| Compound | Space group | Functional | Calculated E_g [eV] |
|---|---|---|---|
| MoTa2 | I4/mmm | revTPSS | 0.00 |
| AlGaCu2Se2S2 | C2 | DFT-HSE06 | 2.18 |